First-principles data

monoclinic ordered Cd0.6Zn0.4Se0.2Te0.4S0.4 (Pm) / DFT-PBEsol / volume: 26.6 Å³ per atom
triclinic Ge3Se2O4 (P1) / OFR2 / volume: 17.2 Å³ per atom
tetragonal VRb2F2Br4 (I4/mmm) / DFT-r2SCAN / volume: 29.6 Å³ per atom
orthorhombic ordered Cd0.25Zn0.75S0.25Te0.75 (Pmm2) / DFT-PBEsol / volume: 27.0 Å³ per atom
tetragonal Cu8Y3PrP8 (I4mm) / DFT-PBEsol / volume: 15.3 Å³ per atom
cubic NbCrSrBaO6 (F-43m) / DFT-HSE06 (remark: not the ground state) / volume: 12.6 Å³ per atom
orthorhombic Pd3Ni2CoFe4Mn2 (Pmm2) / DFT-r2SCAN (remark: doubtful: it relaxed to a cell whose proportions differ from the given one's by over 8%) / volume: 13.0 Å³ per atom
KLi2As (Pmmn) / DFT-PBEsol / volume: 23.0 Å³ per atom
tetragonal Al4Fe3 (I4/mmm) / MACE-MPA-0 (machine-learned potential) / volume: 12.7 Å³ per atom
hexagonal PbCuEr (P63mc) / DFT-PBEsol / volume: 21.9 Å³ per atom
ZrCo6Si6 (P6/mmm) / MACE-MPA-0 (machine-learned potential) / volume: 12.1 Å³ per atom
triclinic In3Te2S2 (P-1) / DFT-r2SCAN / volume: 26.8 Å³ per atom
InGaAsSb (P4mm) / DFT (LDA) / volume: 24.7 Å³ per atom
tetragonal GaBSi4P2 (I-4) / DFT-r2SCAN / volume: 17.5 Å³ per atom
monoclinic Mo2V (C2/m) / PET-MAD-S 1.6 (machine-learned potential) / volume: 14.9 Å³ per atom
monoclinic Ag7Au4Sb (C2/m) / DFT-PBEsol / volume: 17.4 Å³ per atom